First-principles data

MgBe4Se2S3 (Imm2, #44) by r2SCAN+rVV10 -> vertical energy spacing from the valence band edge to the next band below 0.54 eV, minimum energy spacing between the highest and second-highest valence bands near the band edge 0.23 eV, energy separation between the VBM and the opposite-spin valence band edge 0.00 eV
VRu2Ir2 (C2/c, #15) by r²SCAN -> signed spin polarisation of the current (majority +, minority −) 0.00 %, minimum plasma energy ħω_p over all directions 3.75 eV, ωp (maximum over directions) 5.05 eV, electron mean free path–resistivity product λρ_0 9.5 10⁻¹⁶ Ω m², ρ0λ along the optimal transport axis 7.0 10⁻¹⁶ Ω m², resistivity × electron MFP, worst axis 13.0 10⁻¹⁶ Ω m²
Ba5Sb2O2 (Amm2) by r²SCAN -> modulus of rigidity 18 GPa, modulus of elasticity 46 GPa
Ti5Fe2Ru8Sn2Si3 (R-3m, #166) by r2SCAN+rVV10 -> modulus of rigidity 137 GPa, modulus of elasticity 344 GPa
KPt2 (Fd-3m, #227), treated as non-magnetic by r²SCAN -> formation energy -0.28 eV per atom
ordered ZnGa0.75Al1.25O4 (R32, #155), Au_i defect by the study of a defect (r2SCAN, against HSE06's band edges) -> defect formation energy (DFE) with EF at the center of the band gap, under defect-favoring growth conditions 6.10 eV, gold interstitial defect formation energy relative to the pure element, with the Fermi level at midgap 6.10 eV
Mg24Cd6AuGaS32 (P-43m, #215), (110) surface plane by r²SCAN -> specific surface energy 0.60 J m-2
Ba3SrCaO(O2)4 (P4/nmm), (001) surface by r²SCAN -> semilocal ionization energy 4.65 eV, EA (semi-local DFT) 1.75 eV
LiGaO2 (Pnma) by DD-RSH-CAM with spin-orbit coupling -> calculated difference between the lowest direct and fundamental band gaps (E_dir − Eg) in DD-RSH-CAM 0.00 eV
Cs2MgGeTe2Se2 (Cc, #9) by HSE06+D3 -> net magnetic moment μ 0.00 Bohr magnetons per atom
Co3Ni4Ga5 (P-3m1), pair: Co Ni by a learned potential -> ML-potential energy change for the most favourable interchange of two atoms (ML-relaxed cells, not DFT-relaxed) 0.00 eV, E(lowest other ordering) − E(crystal) from an ML potential (ML-relaxed cells without DFT relaxation, smallest cells only unless clearly negative in another) -8 meV per atom
ordered BeSiAs1.5P0.5 (C2, #5) by HSE06 -> calculated smallest valence-to-conduction band separation at the same k-point 1.65 eV, calculated band gap in the presence of spin-orbit coupling 1.51 eV
NaSbS2 (P1, #1) by r²SCAN -> bulk elastic modulus 22 GPa
CsSc2Zr5N8 (P-6m2, #187) by r2SCAN+rVV10 -> net magnetic moment μ 0.00 Bohr magnetons per atom
KSmTe2 (R-3m) by r2SCAN+rVV10 -> formation energy -1.67 eV per atom
Cd11Zn4AlPTe15 (Cm, #8), (110) surface plane by r²SCAN -> specific surface energy 0.27 J m-2
Mn5O4 (Cm), (201) surface by r²SCAN -> specific surface energy 0.61 J m-2
Sr3SnO (P6_3/mmc, #194) by an optimally tuned hybrid with spin-orbit coupling -> calculated band-gap energy 1.15 eV
Nb10O23 (C2/m, #12), (10-2) surface plane by r²SCAN -> electron work function 4.67 eV
Li2MgPd2 (I4/mmm) by r²SCAN -> formation energy -0.49 eV per atom
YCuMg3S5 (Pnnm), Cu vacancy by the study of a defect (r2SCAN, against HSE06's band edges) -> defect formation energy (DFE) with EF at the center of the band gap, under defect-favoring growth conditions -0.33 eV
Mo2Re3O2N8H5 (Cm) by r2SCAN+rVV10 -> formation energy -0.65 eV per atom
MnFe2VSb(PO4)6 (R3, #146) by r2SCAN+U -> calculated smallest valence-to-conduction band separation at the same k-point 1.69 eV, calculated band gap in the presence of spin-orbit coupling 1.66 eV
AgF (Cmcm, #63) by rev-vdW-DF2 -> density 7.30 g/cm3, energy relative to the most stable decomposition products 16 meV per atom [expt.: AgF (rock salt (B1), Fm-3m): density = 7.076 g/cm³]
CoRh3 (Pm-3m, #221) by r²SCAN -> net magnetic moment μ 0.94 Bohr magnetons per atom
Al3Ti8N7 (R-3m, #166), (01-15) surface plane by r²SCAN -> specific surface energy 2.15 J m-2
Sr3B2N4 (Fd-3m, #227), Na_Sr defect by the study of a defect (r2SCAN, against HSE06's band edges, with one trapped carrier's self-interaction removed) -> defect formation energy (DFE) with EF at the center of the band gap, under defect-favoring growth conditions 1.32 eV
YMgAlGeO6 (C2, #5), (11-1) surface plane by r²SCAN -> specific surface energy 1.24 J m-2
KSr2YTe4 (Cmmm, #65) by r2SCAN+rVV10 -> density 4.68 g/cm3, energy relative to the most stable decomposition products 9 meV per atom, cohesive energy 4.23 eV per atom
Co6Pt18BP3 (P4/mmm, #123) by r²SCAN -> net magnetic moment μ 0.61 Bohr magnetons per atom
TlO(OH) (P21/c) by r2SCAN+rVV10 -> atomic volume 11.1 Å^3/atom
LiIn7Ge7O24(SO4) (P1, #1), treated as non-magnetic by r²SCAN -> atomic volume 12.8 Å^3/atom